DFT results

LAK on r2SCAN geometries gives Ta_Ga-doped α-Ga2O3 (R-3c) at 6.25% Ga-site occupancy (2.6×10^21 cm^-3) (without spin-orbit coupling, periodic arrangement of neutral dopant atoms, undoped bulk r2SCAN cell dimensions) (remark: not checked against measurements; dopant states pin the Fermi level, so the carrier count is an estimate) a centroid of the third-lowest spin-majority Ta d resonance in the CB relative to E_VBM of 5.82 eV, a bottom of the third-lowest majority-spin Ta d level in the conduction band (above the valence band edge) of 5.78 eV, a top of the third-lowest majority-spin Ta d level in the conduction band (above the valence band edge) of 5.97 eV, a fractional occupation of the third-lowest majority-channel Ta d state in the conduction band of 0.0 % and a share on Ta of the third-lowest majority-spin Ta d level in the conduction band of 75 %.